Computed values

1. orthorhombic TiPtSi₂ (010) [Pmc2₁], 9.4 Å thin film: r2SCAN mean density of states in a window of roughly ±0.2 eV centred on E_F 0.487 states/eV per atom
2. orthorhombic HfW₂VO₈ [Pmm2]: PBEsol (remark: doubtful) calculated VBM–CBM gap 0.0 eV